Computed values

formula & symmetry & system & method & remark & result \\
\hline
monoclinic SrCa$_{4}$O$_{5}$ & C2/m & conduction electrons & r²SCAN + spin-orbit coupling & - & S at carrier concentration 1e+18 cm⁻³ and T = 600 K -618 uV/K; S at carrier concentration 1e+19 cm⁻³ and T = 600 K -421 uV/K; S at carrier concentration 1e+20 cm⁻³ and T = 600 K -229 uV/K; S at carrier concentration 1e+21 cm⁻³ and T = 600 K -78 uV/K \\
monoclinic InGa$_{3}$O$_{6}$ & Cm & conduction electrons & r²SCAN + spin-orbit coupling & - & S at carrier concentration 1e+18 cm⁻³ and T = 600 K -407 uV/K; S at carrier concentration 1e+19 cm⁻³ and T = 600 K -217 uV/K; S at carrier concentration 1e+20 cm⁻³ and T = 600 K -72 uV/K \\
orthorhombic FeS$_{2}$ & - & conduction electrons & HSE06 + spin-orbit coupling & - & S at carrier concentration 1e+18 cm⁻³ and T = 600 K -631 uV/K; S at carrier concentration 1e+19 cm⁻³ and T = 600 K -433 uV/K; S at carrier concentration 1e+20 cm⁻³ and T = 600 K -243 uV/K; S at carrier concentration 1e+21 cm⁻³ and T = 600 K -109 uV/K \\
orthorhombic Tl$_{2}$AlF$_{5}$ & Cmcm & valence-band holes & r²SCAN + spin-orbit coupling & - & S at carrier concentration 1e+18 cm⁻³ and T = 600 K 632 uV/K; S at carrier concentration 1e+19 cm⁻³ and T = 600 K 434 uV/K; S at carrier concentration 1e+20 cm⁻³ and T = 600 K 244 uV/K; S at carrier concentration 1e+21 cm⁻³ and T = 600 K 101 uV/K \\
orthorhombic Mg$_{6}$Ge$_{2}$Si & Immm & valence-band holes & r²SCAN + spin-orbit coupling & The undoped crystal's own electrons and holes change the coefficient by 10 μV/K or more up to 10¹⁹ per cm³ at 600 K and up to 10²⁰ at 900 K, and the second set's often at heavier doping and lower temperature too. Those values, of which some even have their sign reversed, hang on the gap, and on giving electrons and holes the same relaxation time. r2SCAN usually makes a gap too narrow. HSE06 gives these bands a gap of 0.47 eV & S at carrier concentration 1e+18 cm⁻³ and T = 600 K 113 uV/K; S at carrier concentration 1e+19 cm⁻³ and T = 600 K 408 uV/K; S at carrier concentration 1e+20 cm⁻³ and T = 600 K 244 uV/K; S at carrier concentration 1e+21 cm⁻³ and T = 600 K 89 uV/K \\
monoclinic GaVO$_{4}$ & C2/m & conduction electrons & r²SCAN + spin-orbit coupling & - & S at carrier concentration 1e+18 cm⁻³ and T = 600 K -839 uV/K; S at carrier concentration 1e+19 cm⁻³ and T = 600 K -641 uV/K; S at carrier concentration 1e+20 cm⁻³ and T = 600 K -442 uV/K; S at carrier concentration 1e+21 cm⁻³ and T = 600 K -243 uV/K \\
trigonal ZrSn$_{2}$O$_{6}$ & P-31m & conduction electrons & r²SCAN + spin-orbit coupling & - & S at carrier concentration 1e+18 cm⁻³ and T = 600 K -487 uV/K; S at carrier concentration 1e+19 cm⁻³ and T = 600 K -295 uV/K; S at carrier concentration 1e+20 cm⁻³ and T = 600 K -155 uV/K; S at carrier concentration 1e+21 cm⁻³ and T = 600 K -125 uV/K \\
tetragonal BaPd$_{2}$P$_{4}$ & I4/mmm & valence-band holes & HSE06 + spin-orbit coupling & - & S at carrier concentration 1e+18 cm⁻³ and T = 600 K 37 uV/K; S at carrier concentration 1e+19 cm⁻³ and T = 600 K 38 uV/K; S at carrier concentration 1e+20 cm⁻³ and T = 600 K 38 uV/K; S at carrier concentration 1e+21 cm⁻³ and T = 600 K 33 uV/K \\
monoclinic Sr$_{2}$Te$_{3}$O$_{8}$ & C2/c & conduction electrons & r²SCAN + spin-orbit coupling & - & S at carrier concentration 1e+18 cm⁻³ and T = 600 K -707 uV/K; S at carrier concentration 1e+19 cm⁻³ and T = 600 K -509 uV/K; S at carrier concentration 1e+20 cm⁻³ and T = 600 K -311 uV/K; S at carrier concentration 1e+21 cm⁻³ and T = 600 K -119 uV/K \\
Ag3ZrF7 & Cm & electrons & HSE06 + spin-orbit coupling & - & S at carrier concentration 1e+18 cm⁻³ and T = 600 K -538 uV/K; S at carrier concentration 1e+19 cm⁻³ and T = 600 K -341 uV/K; S at carrier concentration 1e+20 cm⁻³ and T = 600 K -158 uV/K; S at carrier concentration 1e+21 cm⁻³ and T = 600 K -44 uV/K \\
trigonal SrAl$_{2}$Ge$_{2}$ & P-3m1 & conduction electrons & r²SCAN + spin-orbit coupling & The undoped crystal's own electrons and holes change the coefficient by 10 μV/K or more up to 10²⁰ per cm³ at 300 K, up to 10²⁰ at 600 K and up to 10²⁰ at 900 K, and the second set's often at heavier doping and lower temperature too. Those values hang on the overlap, and on giving electrons and holes the same relaxation time. r2SCAN can close a real gap. HSE06 gives these bands no gap & S at carrier concentration 1e+18 cm⁻³ and T = 600 K -71 uV/K; S at carrier concentration 1e+19 cm⁻³ and T = 600 K -74 uV/K; S at carrier concentration 1e+20 cm⁻³ and T = 600 K -95 uV/K; S at carrier concentration 1e+21 cm⁻³ and T = 600 K -60 uV/K \\
Cu2HfTe3 & C2/m & holes & r²SCAN + spin-orbit coupling & The undoped crystal's own electrons and holes change the coefficient by 10 μV/K or more up to 10¹⁹ per cm³ at 300 K, up to 10¹⁹ at 600 K and up to 10²⁰ at 900 K, and the second set's often at heavier doping and lower temperature too. Those values, of which some even have their sign reversed, hang on the gap, and on giving electrons and holes the same relaxation time. r2SCAN usually makes a gap too narrow. HSE06 gives these bands a gap of 0.41 eV & S at carrier concentration 1e+18 cm⁻³ and T = 600 K 19 uV/K; S at carrier concentration 1e+19 cm⁻³ and T = 600 K 74 uV/K; S at carrier concentration 1e+20 cm⁻³ and T = 600 K 111 uV/K; S at carrier concentration 1e+21 cm⁻³ and T = 600 K 53 uV/K \\
SrLaTa2O3N3 & P1 & holes & HSE06 + spin-orbit coupling & - & S at carrier concentration 1e+18 cm⁻³ and T = 600 K 694 uV/K; S at carrier concentration 1e+19 cm⁻³ and T = 600 K 496 uV/K; S at carrier concentration 1e+20 cm⁻³ and T = 600 K 299 uV/K; S at carrier concentration 1e+21 cm⁻³ and T = 600 K 116 uV/K \\
SiAs4Se8 & F-43m & electrons & r²SCAN + spin-orbit coupling & The undoped crystal's own electrons and holes change the coefficient by 10 μV/K or more up to 10¹⁹ per cm³ at 900 K, and the second set's often at heavier doping and lower temperature too. Those values hang on the gap, and on giving electrons and holes the same relaxation time. r2SCAN usually makes a gap too narrow. HSE06 gives these bands a gap of 0.98 eV & S at carrier concentration 1e+18 cm⁻³ and T = 600 K -506 uV/K; S at carrier concentration 1e+19 cm⁻³ and T = 600 K -320 uV/K; S at carrier concentration 1e+20 cm⁻³ and T = 600 K -144 uV/K; S at carrier concentration 1e+21 cm⁻³ and T = 600 K -38 uV/K \\
monoclinic Ba$_{2}$CaP$_{2}$ & P2$_{1}$/c & conduction electrons & HSE06 + spin-orbit coupling & - & S at carrier concentration 1e+18 cm⁻³ and T = 600 K -634 uV/K; S at carrier concentration 1e+19 cm⁻³ and T = 600 K -436 uV/K; S at carrier concentration 1e+20 cm⁻³ and T = 600 K -240 uV/K; S at carrier concentration 1e+21 cm⁻³ and T = 600 K -73 uV/K \\
monoclinic C$_{6}$H$_{10}$CdCl$_{4}$N$_{2}$ & P2$_{1}$/c & valence-band holes & HSE06 + spin-orbit coupling & - & S at carrier concentration 1e+18 cm⁻³ and T = 600 K 654 uV/K; S at carrier concentration 1e+19 cm⁻³ and T = 600 K 457 uV/K; S at carrier concentration 1e+20 cm⁻³ and T = 600 K 266 uV/K; S at carrier concentration 1e+21 cm⁻³ and T = 600 K 108 uV/K \\